Calculated properties

Calculations on cubic Cu6 Mo1 O8 in No. 200 (under uniaxial strain of -1.2% in the [110] direction) with optB88-vdW yield a N(E) within ~0.4 eV of EF of 0.729 states/eV per atom.

Calculations on monoclinic Al6 Cu1 Ru2 in No. 12 (C2/m ordered phase) with r2SCAN yield a N(E) within ~0.4 eV of EF of 0.446 states/eV per atom and a total-energy difference E − E(ordered Immm) of -0.940 meV atom⁻¹.

With LDA, we obtain for trigonal Nb1 S5 Te3 W3 in No. 156 (under biaxial strain of +3% in the (0001) plane, other dimensions fixed) a N(E) within ~0.4 eV of EF of 0.261 states/eV per atom.

With r2SCAN, we obtain for ZrRuSi in Pnma (+2.4% uniaxial strain along [001], other dimensions held) a N(E) within ~0.4 eV of EF of 0.443 states/eV per atom, an energy relative to the unstrained structure of 7.767 meV atom⁻¹ and an applied uniaxial stress (σ > 0 for tension) of 6.435 GPa.

Calculations on monoclinic Co6 Pd1 Pt1 Ti8 in No. 10 with TM yield a N(E) within ~0.4 eV of EF of 1.002 states/eV per atom, a near-EF spin polarization of 26.20 % and a maximum atom-resolved spin moment of 1.301 Bohr magnetons.

With AM05, we obtain for Ba3PtPd8 in R-3m a N(E) within ~0.4 eV of EF of 0.669 states/eV per atom.

Calculations on trigonal As6 Cu6 Hf2 Ta1 in No. 162 with SOGGA11 yield a N(E) within ~0.4 eV of EF of 0.349 states/eV per atom.

With PBEsol, we obtain for TaNb2Co8Al in R3m (+0.5% uniaxial strain along [0001]) a N(E) within ~0.4 eV of EF of 1.336 states/eV per atom, a maximum atom-resolved spin moment of 0.002 Bohr magnetons, an energy relative to the unstrained structure of 0.294 meV atom⁻¹ and an applied uniaxial stress (σ > 0 for tension) of 1.658 GPa.